{"compound": "the aqueous cleavage of the Si-O bond of Si(OSiH3)(OH)2-OSiH3 (a cluster model of SiO2) by H3PO4", "system": "4 further explicit waters, etchant at 1 mol/L, associative path", "method": "r2SCAN-D4/SMD//B3LYP-D4", "remark": "this method missed its lab check; in ωB97M-V/SMD it lies below a neighboring minimum, so is no barrier from that side", "Gibbs free energy of the second transition state (H transfer) relative to the separated reactants at 25 °C [kJ mol⁻¹]": 60.5, "Gibbs energy ΔG of the Si–O bond-breaking transition state TS3 at 25 °C referenced to infinitely separated reactants [kJ mol⁻¹]": 66.9}
{"compound": "H₃PO₄-assisted hydrolysis of the Si–N bond in the silicon nitride cluster model Si(NH₂)(OH)₂-NH₂ in aqueous solution", "system": "1 M etchant, 3 more waters treated explicitly, associative channel", "method": "ωB97M-V/SMD//B3LYP-D4", "remark": "this method missed its lab check", "relative Gibbs energy of TS2 (2 H transfers, 25 °C, separated reactants = 0) [kJ mol⁻¹]": -12.5}
{"compound": "reaction of the F⁻ anion with SiH₂(OH)–SnH₃ (model compound for SiGeSn) that cleaves the Si–Sn linkage in water", "system": "1 M etchant, 3 more waters treated explicitly, associative channel", "method": "PBE0-D3(BJ)/SMD//B3LYP-D4", "remark": "this method missed its lab check; no saddle was found, so a constrained structure stands in for it; in ωB97M-V/SMD it lies below a neighboring minimum, so is no barrier from that side", "ΔG of TS2 vs. separated reactants (Si–Sn cleavage, 25 °C) [kJ mol⁻¹]": 31.4}
{"compound": "Sn-N bond-breaking reaction in wet etching of an oxidized tin nitride surface (modeled as the cluster SnF₃-NHSn(OH)₃) by aqueous HF", "system": "3 additional explicit water molecules, 1 M etchant, pathway in which the metal first binds the incoming group", "method": "r2SCAN-D4/SMD//B3LYP-D4", "remark": "this method missed its lab check; no saddle was found, so a constrained structure stands in for it; includes the metal's uptake of water; the metal may hold too few waters; forms with a further bridge, which can be much lower, were left out", "ΔG of TS2 vs. separated reactants (Sn–N cleavage, 25 °C) [kJ mol⁻¹]": -108.7}
{"compound": "cleavage of the Zr–O bond by H₃PO₄ in water for the Zr(OH)₃-OZr(OH)₃ cluster model of ZrO₂", "system": "4 additional explicit water molecules, 1 M etchant, pathway in which the metal first binds the incoming group", "method": "r2SCAN-D4/SMD//B3LYP-D4", "remark": "this method missed its lab check; in ωB97M-V/SMD it lies below a neighboring minimum, so is no barrier from that side; includes the metal's uptake of water; the metal may hold too few waters; forms with a further bridge, which can be much lower, were left out", "Gibbs free energy of the second transition state (H transfer) relative to the separated reactants at 25 °C [kJ mol⁻¹]": -109.8}
{"compound": "the aqueous cleavage of the Si-H bond of SiH(SiH3)2-H (a cluster model of silicon) by F⁻", "system": "no further explicit waters, etchant at 1 mol/L, associative path", "method": "DLPNO-CCSD(T)/CBS//B3LYP-D4 plus ωB97M-V/SMD solvation", "remark": "this method missed its lab check; no saddle was found, so a constrained structure stands in for it; in ωB97M-V/SMD it lies below a neighboring minimum, so is no barrier from that side; with so few waters the separated reactants lie too high, so the etchant seems too reactive", "ΔG of TS2 vs. separated reactants (Si–H cleavage, 25 °C) [kJ mol⁻¹]": 61.5}
{"compound": "the aqueous cleavage of the Si-O bond of SiF-O at a bridgehead of the cage Si(OSiH2O)3SiH (a cluster model of SiO2) by HF", "system": "3 further explicit waters, etchant at 1 mol/L, associative path", "method": "PBE0-D3(BJ)/SMD//B3LYP-D4", "remark": "this method missed its lab check; in ωB97M-V/SMD it lies below a neighboring minimum, so is no barrier from that side", "Gibbs free energy of the second transition state (H transfer) relative to the separated reactants at 25 °C [kJ mol⁻¹]": 40.7}
{"compound": "wet-etch cleavage of the Ge–O bond of Ge(GeH₃)₂(OH)–OGeH₃ (Ge native-oxide cluster model) by HF₂⁻(aq)", "system": "1 M etchant, 3 more waters treated explicitly, associative channel", "method": "PBE0-D3(BJ)/SMD//B3LYP-D4", "remark": "this method missed its lab check; no saddle was found, so a constrained structure stands in for it; in ωB97M-V/SMD it lies below a neighboring minimum, so is no barrier from that side", "ΔG of TS2 vs. separated reactants (Ge–O cleavage, 25 °C) [kJ mol⁻¹]": 40.6}
{"compound": "hydrolysis of the Si–O bond in the SiO₂ cluster model Si(OH)₂F-OSiH₃ by H2O in aqueous solution", "system": "associative mechanism, in pure water, 6 extra water molecules treated explicitly", "method": "LC-ωPBE-D3(BJ)/SMD//B3LYP-D4", "remark": "this method missed its lab check; in ωB97M-V/SMD it lies below a neighboring minimum, so is no barrier from that side", "Gibbs free energy of the second transition state (H transfer) relative to the separated reactants at 25 °C [kJ mol⁻¹]": 35.4, "Gibbs free energy of TS3 (H transfer) relative to the separated reactants at 25 °C [kJ mol⁻¹]": 43.3, "free energy of the Si–O bond-breaking transition state TS4 relative to the isolated reactants at 25 °C [kJ mol⁻¹]": 48.3}
{"compound": "OH⁻ attack, with N(CH₃)₄⁺, on the Si-Si bond of SiH-Si in water, at a corner site of a ten-atom Si cluster capped with H that models a Si(111) surface", "system": "explicit solvation by 3 extra waters, 1 molar etchant in preassociated form, associative channel", "method": "r2SCAN-D4/SMD//B3LYP-D4", "remark": "this method missed its lab check; no saddle was found, so a constrained structure stands in for it", "ΔG_TS2 (Si-Si breaking, T = 25 °C, relative to the free reactants) [kJ mol⁻¹]": 41.7}
{"compound": "Si–Br bond cleavage in SiH₃-Br by HF₂⁻ in aqueous solution", "system": "1 M etchant, 3 more waters treated explicitly, associative channel", "method": "ωB97M-V/SMD//B3LYP-D4", "remark": "this method missed its lab check; no saddle was found, so a constrained structure stands in for it", "ΔG of TS2 vs. separated reactants (Si–Br cleavage, 25 °C) [kJ mol⁻¹]": -26.8}
{"compound": "B–O hydrolysis assisted by NH₃(aq) in borosilicate glass modeled as the B(OH)F–OSi(OH)₃ cluster", "system": "1 M etchant, 3 more waters treated explicitly, associative channel", "method": "PBE0-D3(BJ)/SMD//B3LYP-D4", "remark": "this method missed its lab check; in ωB97M-V/SMD it lies below a neighboring minimum, so is no barrier from that side", "Gibbs free energy of the second transition state (H transfer) relative to the separated reactants at 25 °C [kJ mol⁻¹]": -9.2}
{"compound": "H₂O₂(aq) oxidation of the Si–C bond of the SiC or SiCO cluster model Si(OH)F₂–CH₂SiH₃", "system": "explicit solvation by 3 extra waters, 1 molar etchant, oxidation in more than one elementary step", "method": "ωB97M-V/SMD//B3LYP-D4", "remark": "this method missed its lab check; probably too high, as this functional overestimates saddles with a long O-O bond", "ΔG of TS2 relative to the separated reactants (C–O formation, Si–C and O–O cleavage, H transfer, 25 °C) [kJ mol⁻¹]": 135.3}
{"compound": "cleavage of the Sn–O bond by aqueous H₂PO₄⁻ in the Sn(OH)₃-OSn(OH)₃ cluster model of SnO₂", "system": "3 additional explicit water molecules, 1 M etchant, pathway in which the metal first binds the incoming group", "method": "ωB97M-V/SMD//B3LYP-D4", "remark": "this method missed its lab check; no saddle was found, so a constrained structure stands in for it; includes the metal's uptake of water; the metal may hold too few waters; forms with a further bridge, which can be much lower, were left out", "ΔG of TS2 vs. separated reactants (Sn–O cleavage, 25 °C) [kJ mol⁻¹]": -83.9}
{"compound": "aqueous cleavage of the Ge-O bond of Ge(GeH3)3-OGeH3 (a cluster model of germanium's native oxide) by HF with H3O⁺", "system": "explicit solvation by 3 extra waters, 1 molar etchant in preassociated form, associative channel", "method": "PBE0-D3(BJ)/SMD//B3LYP-D4", "remark": "this method missed its lab check; no saddle was found, so a constrained structure stands in for it", "ΔG of TS2 vs. separated reactants (Ge–O cleavage, 25 °C) [kJ mol⁻¹]": 10.8}
{"compound": "the aqueous oxidation of the Ge-Si bond of GeH2(SiH3)-SiH3 (a cluster model of SiGe) by HO2⁻", "system": "1 further explicit water, etchant at 1 mol/L, multistep oxidation", "method": "r2SCAN-D4/SMD//B3LYP-D4", "remark": "this method missed its lab check; with so few waters the separated reactants lie too high, so the etchant seems too reactive", "Gibbs energy of the second transition state relative to the separated reactants (Ge-O forms, Ge-Si breaks and O-O breaks, 25 °C) [kJ/mol]": -3.8}
{"compound": "Si-O bond-breaking step in wet etching of low-k SiCOH (modeled by the Si(CH₃)(OH)₂-OSiH₃ cluster) by HF in water", "system": "1 M etchant, 4 more waters treated explicitly, associative channel", "method": "PBE0-D3(BJ)/SMD//B3LYP-D4", "remark": "this method missed its lab check; in ωB97M-V/SMD it lies below a neighboring minimum, so is no barrier from that side", "Gibbs free energy of the second transition state (H transfer) relative to the separated reactants at 25 °C [kJ mol⁻¹]": 54.3, "Gibbs energy ΔG of the Si–O bond-breaking transition state TS3 at 25 °C referenced to infinitely separated reactants [kJ mol⁻¹]": 54.9}
{"compound": "wet-etch hydrolysis of the Si-N bond in the nitride cluster model Si(NH₂)₃-N(SiH₃)₂ of silicon nitride by water with acetic acid help", "system": "1 M etchant, 3 more waters treated explicitly, associative channel", "method": "ωB97M-V/C-PCM//B3LYP-D4", "remark": "this method missed its lab check; in ωB97M-V/SMD it lies below a neighboring minimum, so is no barrier from that side", "Gibbs free energy of the second transition state (H transfer) relative to the separated reactants at 25 °C [kJ mol⁻¹]": 13.9}
{"compound": "Ge-Ge bond cleavage by F⁻ in the germanium cluster model GeH₂(GeH₃)-GeH₃ in water", "system": "6 additional explicit water molecules, 1 M etchant, direct pathway without adduct formation", "method": "LC-ωPBE-D3(BJ)/SMD//B3LYP-D4", "remark": "this method missed its lab check; no saddle was found, so a constrained structure stands in for it", "Gibbs energy of the Ge–O bond-forming transition state (TS2) at 25 °C measured from the reactants at infinite separation [kJ mol⁻¹]": 151.0}
{"compound": "hydrolysis of the Si–O bond in the SiO₂ cluster model Si(OH)₂F-OSi(OH)₃ by H2O in aqueous solution", "system": "associative mechanism, in pure water, 6 extra water molecules treated explicitly", "method": "ωB97M-V/SMD//B3LYP-D4", "remark": "this method missed its lab check; in ωB97M-V/SMD it lies below a neighboring minimum, so is no barrier from that side", "Gibbs free energy of the second transition state (H transfer) relative to the separated reactants at 25 °C [kJ mol⁻¹]": 33.3, "free energy of the Si–O bond-breaking transition state TS4 relative to the isolated reactants at 25 °C [kJ mol⁻¹]": 35.0}
{"compound": "the aqueous cleavage of the Si-O bond of Si(C(CH3)3)(OH)2-OSiH3 (a cluster model of a low-k film or a silane's monolayer) by H3PO4", "system": "3 further explicit waters, etchant at 1 mol/L, associative path", "method": "PBE0-D3(BJ)/SMD//B3LYP-D4", "remark": "this method missed its lab check; in ωB97M-V/SMD it lies below a neighboring minimum, so is no barrier from that side", "Gibbs free energy of the second transition state (H transfer) relative to the separated reactants at 25 °C [kJ mol⁻¹]": 87.2, "Gibbs free energy of TS3 (H transfer) relative to the separated reactants at 25 °C [kJ mol⁻¹]": 89.6}
{"compound": "SiH₃-SiH₃ + F⁻ in water, Si-Si bond cleavage (cluster model of silicon)", "system": "1 M etchant, 2 more waters treated explicitly, associative channel", "method": "LC-ωPBE-D3(BJ)/SMD//B3LYP-D4", "remark": "this method missed its lab check; no saddle was found, so a constrained structure stands in for it; in ωB97M-V/SMD it lies below a neighboring minimum, so is no barrier from that side", "ΔG_TS2 (Si-Si breaking, T = 25 °C, relative to the free reactants) [kJ mol⁻¹]": 89.2}
{"compound": "Si-O bond cleavage of Si(OH)₃-OB(OH)₂ (borosilicate glass cluster) by two HF in aqueous solution", "system": "explicit solvation by 3 extra waters, 1 molar etchant in preassociated form, associative channel", "method": "ωB97M-V/SMD//B3LYP-D4", "remark": "this method missed its lab check; in ωB97M-V/SMD it lies below a neighboring minimum, so is no barrier from that side", "Gibbs free energy of the second transition state (H transfer) relative to the separated reactants at 25 °C [kJ mol⁻¹]": 30.0}
{"compound": "Si-N bond breaking by H2O, with assistance from H₃PO₄, in the water-solvated Si(OH)₃-NHSi(CH₃)₃ cluster model of SiCN", "system": "1 M etchant, 3 more waters treated explicitly, associative channel", "method": "ωB97M-V/C-PCM//B3LYP-D4", "remark": "this method missed its lab check; in ωB97M-V/SMD it lies below a neighboring minimum, so is no barrier from that side", "Gibbs free energy of the second transition state (H transfer) relative to the separated reactants at 25 °C [kJ mol⁻¹]": 24.4}
{"compound": "oxidation of the Ge–H bond in the Ge cluster model Ge(GeH₃)₂F-H by peracetic acid in aqueous solution", "system": "explicit solvation by 3 extra waters, 1 molar etchant, oxidation in more than one elementary step", "method": "ωB97M-V/SMD//B3LYP-D4", "remark": "this method missed its lab check; probably too high, as this functional overestimates saddles with a long O-O bond", "Gibbs energy of the second transition state relative to the separated reactants (Ge-O forms, H-O forms, Ge-H breaks and O-O breaks, 25 °C) [kJ/mol]": 124.8}
{"compound": "H₂O₂-induced oxidation in water of the Ga–As linkage in a Ga(OH)₂(H₂O)–AsH₂ cluster representing GaAs", "system": "explicit solvation by 3 extra waters, 1 molar etchant, oxidation in more than one elementary step", "method": "ωB97M-V/C-PCM//B3LYP-D4", "remark": "this method missed its lab check; probably too high, as this functional overestimates saddles with a long O-O bond; includes the metal's uptake of water; the metal may hold too few waters", "Gibbs energy of the second transition state relative to the separated reactants (Ga-O forms, As-O forms, Ga-As breaks and O-O breaks, 25 °C) [kJ/mol]": 120.3}
{"compound": "Si-Si bond cleavage in SiH₂(SiH₃)-SiH₃ (a cluster model of silicon) by HF₂⁻ in aqueous solution", "system": "no further explicit waters, etchant at 1 mol/L, associative path", "method": "LC-ωPBE-D3(BJ)/SMD//B3LYP-D4", "remark": "this method missed its lab check; in ωB97M-V/SMD it lies below a neighboring minimum, so is no barrier from that side; with so few waters the separated reactants lie too high, so the etchant seems too reactive", "ΔG_TS2 (Si-Si breaking, T = 25 °C, relative to the free reactants) [kJ mol⁻¹]": 92.7, "Gibbs free energy of TS3 (H transfer) relative to the separated reactants at 25 °C [kJ mol⁻¹]": 91.9}
{"compound": "the aqueous cleavage of the Si-O bond of Si(OH)3-OSO2OH (a cluster model of SiO2 in sulfuric acid) by OH⁻ with N(CH3)4⁺", "system": "3 further explicit waters, etchant at 1 mol/L, its parts already together, associative path", "method": "ωB97M-V/C-PCM//B3LYP-D4", "remark": "this method missed its lab check; no saddle was found, so a constrained structure stands in for it", "G_rel of transition state 2 (H transfer and Si–O bond rupture, 25 °C, zero at the isolated reactants) [kJ mol⁻¹]": -92.8}
{"compound": "aqueous cleavage of the Ge-Ge bond of Ge(OGeH3)2(GeH3)-GeH3 (a cluster model of germanium under its native oxide) by HF", "system": "1 M etchant, 3 more waters treated explicitly, associative channel", "method": "PBE0-D3(BJ)/SMD//B3LYP-D4", "remark": "this method missed its lab check; no saddle was found, so a constrained structure stands in for it", "ΔG_TS2 (Ge-Ge breaking, T = 25 °C, relative to the free reactants) [kJ mol⁻¹]": 127.1}
{"compound": "the aqueous cleavage of the Si-O bond of SiH(GeH3)2-OH (a cluster model of SiGe) by HF with H3O⁺", "system": "3 further explicit waters, etchant at 1 mol/L, its parts already together, associative path", "method": "r2SCAN-D4/SMD//B3LYP-D4", "remark": "this method missed its lab check; no saddle was found, so a constrained structure stands in for it", "ΔG of TS2 vs. separated reactants (Si–O cleavage, 25 °C) [kJ mol⁻¹]": 23.7}
{"compound": "cleavage of the Si–O bond by aqueous HF₂⁻ in the Si(GeH₃)₃-OH cluster model of SiGe", "system": "1 M etchant, 3 more waters treated explicitly, associative channel", "method": "ωB97M-V/C-PCM//B3LYP-D4", "remark": "this method missed its lab check; in ωB97M-V/SMD it lies below a neighboring minimum, so is no barrier from that side", "G_rel of transition state 2 (H transfer and Si–O bond rupture, 25 °C, zero at the isolated reactants) [kJ mol⁻¹]": 41.5}
{"compound": "the aqueous cleavage of the Si-N bond of Si(CH3)2(NH2)-NHSiH3 (a cluster model of SiCN) by HF2⁻ with NH4⁺", "system": "3 further explicit waters, etchant at 1 mol/L, its parts already together, associative path", "method": "ωB97M-V/SMD//B3LYP-D4", "remark": "this method missed its lab check; in ωB97M-V/SMD it lies below a neighboring minimum, so is no barrier from that side", "Gibbs free energy of the second transition state (H transfer) relative to the separated reactants at 25 °C [kJ mol⁻¹]": 7.0}